hydroxyl-covered monoclinic ZrO2(-111) with a bridging OH density of 4.5 × 10¹⁴ cm⁻², surface Zr atom (bonded to 7 O and H, and to Si of the adsorbate; 1.2 Å below the adsorbate-free surface's top heavy atom) beside reacted SiH2I2 (split into SiH2 (on O and Zr), I (on Zr) and I (with no bond to the surface)), coverage 0.75 per nm² / HSE06 ΔSCF on r2SCAN+rVV10 geometries (remark: its lab check passed, but had no case like this; its calibration, in a metal, may not carry over; other products may be lower; less sure, as electrons probably drifted into a level that the hole pulls down; less sure for a transition metal in a compound) / Zr 3d5/2 BE (vs. E_vac of the adsorbate-free surface, one-point calibration to experiment) 186.44 eV